{"formula": "Ti5Ge3 (titanium germanide)", "sg": "P6_3/mcm", "case": "[0001] axis strained by +3%, remaining dimensions unchanged", "xc": "SevenNet-0 (machine-learned potential)", "strain energy [meV atom⁻¹]": 8.034, "uniaxial normal stress (compression negative) [GPa]": 5.108}
{"formula": "CsNbS3", "sg": "Pm-3m", "xc": "GGA-PBEsol", "heat of formation [eV atom⁻¹]": -1.03}